First-principles data

DFT-r2SCAN run on Ca₂NiIr₃Ga₄ in No. 115 finished: imaginary dielectric function ε2 (interband only) at 0.5 eV = 58, imaginary dielectric function ε2 (interband only) at 0.75 eV = 58, imaginary dielectric function ε2 (interband only) at 1 eV = 43, imaginary dielectric function ε2 (interband only) at 1.25 eV = 34, imaginary dielectric function ε2 (interband only) at 1.5 eV = 28, imaginary dielectric function ε2 (interband only) at 2 eV = 22
DFT-r2SCAN run on ZrTaAl₂ in No. 62 finished: single-crystal elastic constant C11 = 189 GPa, single-crystal elastic constant C12 = 93.4 GPa, single-crystal elastic constant C13 = 89.2 GPa, single-crystal elastic constant C22 = 183 GPa, single-crystal elastic constant C23 = 110 GPa, single-crystal elastic constant C33 = 204 GPa
DFT-r2SCAN run on K₂BaCeF₈ in No. 119 finished: volume = 17 A^3/atom
r2SCAN+U run on lammerite-β (Cu₃(AsO₄)₂) in No. 14 finished: Bader partial charge averaged over Cu sites = 1.31 e, Bader partial charge averaged over As sites = 2.85 e, Bader partial charge averaged over O sites = -1.20 e